{"formula": "Te", "sg": "R-3", "case": "(11-20) surface, ending in Te over Te and Te, from the bulk band edges", "xc": "HSE", "electron affinity [eV]": 4.0, "observed": "Te (P3121): electron affinity 4.6 eV"}
{"formula": "orthorhombic thorium diselenide (ThSe2)", "sg": "Pnma", "case": "(001)-oriented surface, top layer Se, then Th, from the bulk band edges", "xc": "r2SCAN+rVV10", "electron affinity [eV]": 3.9}
{"formula": "rhombohedral bismuth aluminum fluoride (BiAlF6)", "sg": "R-3", "case": "(01-12)-oriented surface, top layer F, then 2 F, from the bulk band edges", "xc": "HSE", "electron affinity [eV]": 2.5}
{"formula": "(10-10) 8H-zinc sulfide surface", "sg": "P6_3mc", "case": "top layer Zn3S3, then Zn3S3, from the bulk band edges", "xc": "HSE", "electron affinity [eV]": 3.6, "observed": "ZnS (cubic, F-43m): electron affinity 3.9 eV (298 K)"}
{"formula": "calcite (calcium carbonate)", "case": "(0001)-oriented surface, top layer half a plane of Ca, then CO3, from the bulk band edges", "xc": "HSE", "electron affinity [eV]": -0.4}
{"formula": "(001) beta-Zn2BaP2 surface", "case": "top layer half a plane of Ba, then P, from the bulk band edges", "xc": "HSE", "remark": "The ionisation energy lies outside the usual range, so it may be wrong", "electron affinity [eV]": 0.8}
{"formula": "alpha-SrCN2", "sg": "Pnma", "case": "(100) surface, ending in N over C, from the bulk band edges", "xc": "r²SCAN", "electron affinity [eV]": 1.0}
{"formula": "(001) monoclinic Fe2O5Te surface", "sg": "P2_1/c", "case": "top layer O, then O and Fe, from the bulk band edges", "xc": "r2SCAN+U", "electron affinity [eV]": 4.7}
{"formula": "LiMnPO4", "sg": "Cmcm", "case": "(011) surface, ending in Li over 4 O, P and 2 Mn, from the bulk band edges", "xc": "HSE", "electron affinity [eV]": 0.5}
{"formula": "(001) monoclinic Mo2BaTeO9 surface", "sg": "P2_1", "case": "top layer O, then Te, from the bulk band edges", "xc": "HSE", "electron affinity [eV]": 4.7}
{"formula": "(10-17) rhombohedral Ca2SeS surface", "sg": "R-3m", "case": "top layer half a plane of Se, then Ca, from the bulk band edges", "xc": "HSE", "electron affinity [eV]": 2.6}
{"formula": "(010) ε-vanadyl phosphate surface", "sg": "Cc", "case": "top layer half a plane of O, then V, from the bulk band edges", "xc": "r²SCAN", "electron affinity [eV]": 6.8}